Simulation summary

| Compound | Symmetry | Functional | Remark | Bulk modulus [GPa] |
|---|---|---|---|---|
| TaVCN | P-6m2 | GGA-PBEsol | - | 276 |
| Ni2SrBaSi2 | P4mm | HSE | - | 30 |
| GaIn6ScN8 | P3m1 | PET-OMAD-S (machine-learned potential) | - | 140 |
| CuHfP2 | P4/nmm | GGA-PBEsol | - | 153 |
| Ga2S2Te | I41md | PET-OMAD-S (machine-learned potential) | - | 28 |
| TlCaSbCl6 | P312 | GGA-PBEsol | - | 16 |
| MgZnZr6O2 | Fm-3m | BEEF-vdW | - | 121 |
| Pb5S4Se | C2/m | PET-OMat-S (machine-learned potential) | - | 49 |
| Zn5Be2S4Se3 | R3m | PET-OMAD-S (machine-learned potential) | - | 74 |
| LaCsTe2O8 | P-3m1 | MACE-MPA-0 (machine-learned potential) | - | 17 |
| In2MgCa | Fm-3m | DFT-LDA | - | 47 |
| Ac3LuO6 | Cm | r²SCAN | - | 82 |
| MgMn2Zn4O7 | R3m | MACE-MPA-0 (machine-learned potential) | not the ground state | 118 |
| Nb4C2SiSn | P-6m2 | PET-OMAD-S (machine-learned potential) | - | 175 |
| GeSSe | I212121 | PET-OMAD-S (machine-learned potential) | - | 19 |
| Al2InAsSb2 | P3m1 | DFT-LDA | - | 56 |